DFT results

According to r2SCAN+rVV10, sulvanite Cu3NbS4 in P-43m has an E_form of -0.69 eV per atom.
At the HSE06 hybrid DFT level, Ba2ThMn2As4 in C2/m shows an E_form of -1.20 eV per atom.
According to r2SCAN+rVV10, SrZn5 in P6/mmm has an E_form of -0.23 eV per atom.
At the r2SCAN+rVV10 level, RbGeBr3 in R-3c shows an E_form of -1.17 eV per atom.
At the HSE06 hybrid DFT level, LiSr2NTe in P4/mmm shows an E_form of -1.05 eV per atom.
At the r2SCAN meta-GGA level, Sc2TaMoC4 in P2/m shows an E_form of -0.63 eV per atom.
According to r2SCAN meta-GGA, RbCaAs in P4/nmm has an E_form of -1.04 eV per atom.
According to r2SCAN meta-GGA, Ti17O24S10 in C2 has an E_form of -2.76 eV per atom.